[r2SCAN] Au2Sc3 [P4/mbm]: Bader volume averaged over Sc sites = 13.3 Å3, Bader volume averaged over Au sites = 32.1 Å3
[r2SCAN] KIn(TeO3)2 [Pnma]: Bader volume averaged over K sites = 19.0 Å3, Bader volume averaged over In sites = 11.6 Å3, Bader volume averaged over Te sites = 19.9 Å3, Bader volume averaged over O sites = 15.4 Å3
[r²SCAN+rVV10] C20H26CdN4O12S2 [P-1]: Bader volume averaged over N sites = 13.7 Å3, Bader volume averaged over H sites = 4.0 Å3, Bader volume averaged over Cd sites = 14.9 Å3, Bader volume averaged over C sites = 10.0 Å3, Bader volume averaged over O sites = 17.2 Å3, Bader volume averaged over S sites = 3.6 Å3
[r2SCAN] AuScY [P-62m]: Bader volume averaged over Y sites = 17.7 Å3, Bader volume averaged over Sc sites = 13.5 Å3, Bader volume averaged over Au sites = 40.4 Å3